Simulation summary

Crystal	Symmetry	Case	Functional	Remark	Result
Sc<sub>2</sub>S<sub>3</sub>	-	F dopant on a S site (FS) (3-fold site) in a sheet, 1 in 21	DFT-PBEsol	doubtful	E<sub>vac</sub> − E<sub>F</sub> 5.0 eV
RhSn<sub>2</sub>(311) slab	Fm-3m, cubic	11.4 Å film	HSE12s	doubtful: it includes the strain energy of another functional's geometry	surface energy per unit area 1.2 J m⁻²
InAuAs<sub>2</sub>(010) slab	C2/m, monoclinic	5.5 Å film	HISS	-	theoretical band-gap energy 0.0 eV
Ni3In	Pm-3m	Pd substituting for Ni, 1 in 24	DFT-PBEsol	-	DOS near E<sub>F</sub> (about ±0.4 eV) 1.135 states/eV per atom; near-E<sub>F</sub> spin polarization -27.93 %; net spin magnetization integrated over the cell 5.552 μB; maximum site-projected spin moment 0.275 μB